Simulation summary

DFT (r2SCAN) predicts that a (112) slab of ditungsten boride (I4/mcm) has a surface formation energy of 3.5 J m⁻².
r²SCAN+rVV10 gives a (10-14) slab of SeSr<sub>2</sub>Te (R-3m) a surface formation energy of 0.5 J m⁻².